{"formula": "clean Ru(0001) surface", "case": "reaction Ru(tmm)(CO)3 → Ru(tmm)(CO)2* + CO* (Ru(tmm)(CO)3 = tricarbonyl(trimethylenemethane)ruthenium) at a full inhibitor layer of butyl(dimethylamino)dimethylsilane (bound by SiMe2(nBu)(NMe2) → SiC8H20N* + ½ H2; 1.9 per nm²), less one molecule per cell,, lateral cell area: 1.57 nm²", "xc": "r²SCAN+rVV10", "remark": "not checked against measurements", "transition-state energy relative to the separated reactants [eV]": -3.80, "activation barrier from the adsorbed state [eV]": 0.17, "shift of the transition-state energy by the inhibitor, inhibited less uninhibited surface, each at its best site [eV]": 0.14, "ΔE_rxn (separated reactants → adsorbed products) [eV]": -3.82}
{"formula": "bare W(110)", "case": "MoO2Br2 adsorbed on a full inhibitor layer of (dimethylamino)trimethylsilane (bound by SiMe3(NMe2) → SiC5H14N* + ½ H2; 2.0 per nm²), less one molecule per cell,, 1.48 nm² cell", "xc": "optB88-vdW//r²SCAN+rVV10", "remark": "not checked against measurements", "E_ads of the molecule (negative = bound) [eV]": -4.72}
{"formula": "pristine TiN(100)", "case": "reaction EtI → C2H4I* + H* (by C-H scission, with the H going to the surface's N; EtI = iodoethane), lateral cell area: 1.16 nm²", "xc": "r²SCAN+rVV10", "remark": "not checked against measurements", "ΔE_rxn (separated reactants → adsorbed products) [eV]": 0.12}
{"formula": "bare Cu(111)", "case": "reaction HfCp(NMe2)3 → Hf(C5H5)(NMe2)2* + NMe2* (HfCp(NMe2)3 = (cyclopentadienyl)tris(dimethylamido)hafnium) at a full inhibitor layer of butyltrihydroxysilane (bound by Si(nBu)(OH)3 → SiC4H11O3* + ½ H2; 5.4 per nm²), less one molecule per cell,, 1.48 nm² cell", "xc": "optB88-vdW//r²SCAN+rVV10", "remark": "not checked against measurements; a surface atom is drawn up, over an unknown barrier; from a constrained structure, not a true saddle; the inhibitors move aside, over an unknown barrier; the reference layer relaxed to a lower form", "transition-state energy relative to the separated reactants [eV]": 3.13, "activation barrier from the adsorbed state [eV]": 3.91, "shift of the transition-state energy by the inhibitor, inhibited less uninhibited surface, each at its best site [eV]": 3.53}
{"formula": "aminated monoclinic HfO2(001) surface with 3.8 NH2 and 3.8 OH groups per nm² (all in bridging sites)", "case": "reaction MoCl5 → MoCl4* + Cl*, lateral cell area: 1.06 nm²", "xc": "HSE06-D3(BJ)//r²SCAN+rVV10", "remark": "r2SCAN+rVV10 missed its lab check on barriers; a higher saddle may lie on the way; an unconfirmed saddle; the adsorbed molecule has a nearly broken bond; the saddle may be that of another motion; the slab has a lower form", "activation barrier from the adsorbed state [eV]": 0.03}
{"formula": "(101) face of α-cristobalite (SiO2) bearing 4.9 single silanol groups per square nanometer", "case": "tetrakis(ethylmethylamido)hafnium adsorbed, lateral cell area: 1.63 nm²", "xc": "transition-state theory on rev-vdW-DF2//r²SCAN+rVV10", "remark": "not checked against measurements", "Arrhenius parameter E_a of molecular desorption at 250 °C [eV]": 0.98, "log10 of the first-order rate constant for molecular desorption in s⁻¹ at 150 °C": 8.4, "log10 of the first-order rate constant for molecular desorption in s⁻¹ at 250 °C": 10.6, "log10 of the first-order rate constant for molecular desorption in s⁻¹ at 350 °C": 12.2}
{"formula": "amorphous Si3N4, surface groups: 4.3 NH2/nm² + 4.3 NH/nm²", "case": "reaction N-H* + Ru(tmm)(CO)3 → N-Ru(CO)3(tmm·H)* (Ru(tmm)(CO)3 = tricarbonyl(trimethylenemethane)ruthenium) at a full inhibitor layer of pinacolborane (bound by HBpin + H* → BC6H12O2* + H2; 1.7 per nm²), less one molecule per cell,, lateral cell area: 1.16 nm²", "xc": "r²SCAN+rVV10", "remark": "one patch of a glass that a learned potential made; the slab has a lower form", "q_Bader of the reacting N atom at the transition state [e]": -1.56, "q_Bader of the reacting H atom at the transition state [e]": 0.40, "q_Bader of the reacting Ru atom at the transition state [e]": 0.93, "q_Bader of the reacting C atom at the transition state [e]": -0.11}
{"formula": "clean Co(0001) surface", "case": "reaction CoCp(CO)2 → Co(CO)2* + C5H5* (CoCp(CO)2 = dicarbonyl(cyclopentadienyl)cobalt) at a full inhibitor layer of acetylacetone (enol) (bound by Hacac → C5H7O2* + ½ H2; 2.7 per nm²), lateral cell area: 1.47 nm²", "xc": "r²SCAN+rVV10", "remark": "an unconfirmed saddle; the inhibitors move aside, over an unknown barrier", "shortest reacting Co–C bond distance in the transition-state structure, of 6 [angstrom]": 2.82, "largest of 6 reacting Co–C interatomic distances at the saddle point [angstrom]": 4.47, "transition-state Co–Co distance between the reacting atoms [angstrom]": 2.60}